formula  symmetry  system  functional  remark  result
sodium silver tantalum nitride NaAgTa2N4  I-4  -  HSE12s  -  theoretical band-gap energy 2.98 eV
hafnium tantalum selenide Hf3Ta2Se10  C2/m  isolated sheet, 1-layer  optB88-vdW  doubtful: it includes the strain energy of another functional's geometry  formation enthalpy -1.09 eV per atom
Cd3HgS2Se2  R3m  (11-20) face, slab thickness = 10.5 Å  N12  -  E_vac − E_CBM 4.31 eV
Sc-Ni-Au compound ScNi2Au  P4/mmm  Sc_Ni×, periodic cell with 32 atoms  DFT (r2SCAN)  doubtful  DOS near EF (about ±0.4 eV) 0.339 states/eV per atom
In5Se  Cm  -  DFT (PBEsol)  -  min. internuclear distance 2.856 Å
Nb-Mo-Fe compound Nb5Mo4Fe  P4/mmm  -  HISS  -  magnetic moment per atom 0.11 Bohr magnetons per atom
tin molybdenum selenide SnMoSe4  Cm  -  DFT (LDA)  doubtful: it includes the strain energy of another functional's geometry  formation enthalpy -0.27 eV per atom
Mg2InAl3O8  C2/m  Sc substituting for Al (4-fold site), 1 in 6  DFT (PBEsol)  -  substitutional energy -0.92 eV
HfPdNi  I4mm  -  hybrid DFT (HSE06)  -  DOS near EF (about ±0.2 eV) 0.438 states/eV per atom; ⟨vF⟩ 5.492 10⁵ m/s
Mn6CN2  P-31m  (11-20) surface, 9.4 Å film  hybrid DFT (HSE06)  -  DOS near EF (about ±0.2 eV) 0.259 states/eV per atom; spin polarization near the Fermi level -4.21 %; highest spin moment of any atom 3.466 μB
V-Mo compound VMo4  R-3m  Nb_V, sublattice concentration 1/7  hybrid DFT (HSE06)  -  substitutional energy 0.20 eV
ScZrTaO6  P42nm  -  DFT (PBEsol)  -  volume 12.1 A^3/atom
Al2BP2As  P3m1  (11-20) face, slab thickness = 7.4 Å  DFT (r2SCAN)  -  ionisation energy 5.55 eV
lead cadmium sulfide Pb2CdS3  Cmcm  (001) face, slab thickness = 8.7 Å  DFT (r2SCAN)  -  E_vac − E_CBM 3.35 eV
Cu-In compound Cu3In7  Im-3m  -  SOGGA  -  DOS near EF (about ±0.4 eV) 0.399 states/eV per atom
BeCu2GeSe4  Amm2  -  DFT (PBEsol)  -  DOS near EF (about ±0.4 eV) 0.285 states/eV per atom